First-principles data

## α-cristobalite SiO2(101) with 4.9 single silanols per nm², reaction O-GaEt2* → O-GaHEt* + CH2=CH2 (β-hydride elimination; following O-H* + GaEt3 → O-GaEt2* + C2H6; the grafted Ga is bonded to one O and one OH of the surface), 1.63 nm² cell
r2SCAN+rVV10 results
new Ga-H bond length in the product: 1.55 angstrom